Calculated properties

Crystal; Method; Remark; Energy of the quartet relative to the doublet [kJ/mol]
gaseous Rh(NH2)3F3; PW6B95-D3(BJ)//ωB97X-D3(BJ); spin-contaminated; 13.4